When SrAuAl (space group No. 129) is calculated with DFT-r2SCAN, the average Sr Bader charge is 1.32 e, the average Au Bader charge is -2.76 e and the average Al Bader charge is 1.44 e.

When Ca2PdSi3 (space group Fmmm) is calculated with DFT-r2SCAN, the average Ca Bader charge is 1.42 e, the average Pd Bader charge is -1.20 e and the average Si Bader charge is -0.55 e.

We ran DFT-r2SCAN on MgPtCuGa (space group F-43m) and found that its average Mg Bader charge is 1.62 e, its average Pt Bader charge is -1.76 e, its average Cu Bader charge is -0.23 e and its average Ga Bader charge is 0.36 e.

When Sc3Cu2Ag3 (space group No. 189) is calculated with DFT-r2SCAN, the average Sc Bader charge is 1.57 e, the average Cu Bader charge is -1.15 e and the average Ag Bader charge is -0.80 e.

We ran DFT-r2SCAN on Mg2NiRuSb2 (space group No. 72) and found that its average Mg Bader charge is 1.59 e, its average Ni Bader charge is -0.52 e, its average Ru Bader charge is -1.05 e and its average Sb Bader charge is -0.81 e.

We ran r2SCAN+rVV10 on SnCl4 (space group No. 14) and found that its average Sn Bader charge is 2.07 e and its average Cl Bader charge is -0.52 e.

When FrSbCl6 (space group No. 15) is calculated with r2SCAN+rVV10, the average Fr Bader charge is 0.90 e, the average Sb Bader charge is 2.36 e and the average Cl Bader charge is -0.54 e.

When Ir4AlB3 (space group No. 47) is calculated with DFT-r2SCAN, the average Ir Bader charge is -0.75 e, the average Al Bader charge is 2.18 e and the average B Bader charge is 0.27 e.

We ran DFT-r2SCAN on Ca2Pd7GaP3 (space group No. 119) and found that its average Ca Bader charge is 1.44 e, its average Pd Bader charge is -0.31 e, its average Ga Bader charge is 0.63 e and its average P Bader charge is -0.46 e.

When ZnSn3Sb4 (space group R3m) is calculated with r2SCAN+rVV10, the average Zn Bader charge is 0.30 e, the average Sn Bader charge is 0.34 e and the average Sb Bader charge is -0.33 e.

When HfMnAl2 (space group No. 123) is calculated with DFT-r2SCAN, the average Hf Bader charge is 0.86 e, the average Mn Bader charge is -0.34 e and the average Al Bader charge is -0.26 e.

When InWO2 (space group C2/m) is calculated with r2SCAN+U, the average In Bader charge is 0.61 e, the average W Bader charge is 2.03 e and the average O Bader charge is -1.32 e.

When Zr4AuC2S (space group No. 187) is calculated with DFT-r2SCAN, the average Zr Bader charge is 1.78 e, the average Au Bader charge is -1.31 e, the average C Bader charge is -2.20 e and the average S Bader charge is -1.41 e.

We ran r2SCAN+rVV10 on Ag(HF2)2 (space group Fddd) and found that its average Ag Bader charge is 1.33 e, its average H Bader charge is 0.74 e and its average F Bader charge is -0.70 e.

When C13H22O (space group P21) is calculated with r2SCAN+rVV10, the average C Bader charge is 0.08 e, the average H Bader charge is 0.01 e and the average O Bader charge is -1.23 e.

We ran DFT-r2SCAN on V8MoRu2 (space group No. 12) and found that its average V Bader charge is 0.49 e, its average Mo Bader charge is -0.88 e and its average Ru Bader charge is -1.51 e.